formula; symmetry; functional; remark; formation energy [eV atom⁻¹]
Ag2HgGeS2Te2; C2; hybrid DFT (HSE06); -; -0.23
Fe4PdPtB4; P4/m; rMS-RPBEl; -; -0.17
SrFeN2; P21/c; r²SCAN+rVV10; doubtful: it includes the strain energy of another functional's geometry; -0.56
Y2GeMoO8; I-4; DFT (r2SCAN); -; -2.91
MoPt2S5Te; Cm; rev-vdW-DF2; -; -0.40
Cs2BaSn2S4; C2/m; hybrid DFT (HSE06); -; -1.17
Mg3Pd2In; P4/mmm; MACE-MPA-0 (machine-learned potential); -; -0.54
Li3AgO4; Pmmm; DFT (r2SCAN); -; -0.98
Cd4HgSeTe4; I-4; DFT (LDA); doubtful: it includes the strain energy of another functional's geometry; -0.33
SrYAgSTe2; Cmcm; PET-MAD-S 1.6 (machine-learned potential); -; -1.59
MgAuSb; F-43m; DFT (r2SCAN); -; -0.48
Hf5AlPb2; I4/mcm; optPBE-vdW; doubtful: it includes the strain energy of another functional's geometry; -0.15